First-principles data

Ga2Zr [I41/amd]
functional: r2SCAN meta-GGA
density of electronic states at ε_F: 0.33 per eV per atom

SnRh3Mg2 [Cmmm]
functional: r2SCAN meta-GGA
K_0: 148 GPa

C21H16OS [P-1]
functional: r²SCAN+rVV10
S quadrupolar coupling magnitude: 45.1 MHz
highest-frequency S NQR line: 24.1 MHz

ZrHf3C2S2 [P3m1]
functional: r2SCAN meta-GGA
formation enthalpy: -1.51 eV atom⁻¹

Mn2VO5H [Pnma]
functional: HSE06 hybrid DFT
calculated minimum direct energy gap: 2.84 eV

AmNaRb2I6 [R-3m]
functional: r²SCAN+rVV10
formation enthalpy: -1.48 eV atom⁻¹

Ir9Ti2Sc [P4/mmm]
functional: r2SCAN meta-GGA
scandium 3d density of states at the Fermi energy per eV per scandium atom: 0.47
titanium 3d density of states at the Fermi energy per eV per titanium atom: 0.67
iridium 5d density of states at the Fermi energy per eV per iridium atom: 0.79

NaCoCO7S [P1]
functional: r²SCAN+U
m_e* (13° from a*): 30 mₑ